Simulation summary

At the rev-vdW-DF2 level, ScGe2SbTe5 in P3m1 shows an a-axis lattice constant of 4.214 angstrom, a unit cell dimension c of 17.06 angstrom, a density of 6.011 g/cm^3, an average distance from each atom to its closest neighbor of 2.931 angstrom, a minimum distance from Te to its nearest neighbors of 2.887 angstrom and a maximum distance from Te to its first-shell neighbors of 3.261 angstrom.
At the PET-OMat-S (machine-learned potential) level, Pd2Cu2InSnBi2 in P3m1 (+1.12% shear strain between [1-100] and [0001]) shows an elastic strain energy of 0.235 meV atom⁻¹ and a τ_shear of 0.321 GPa.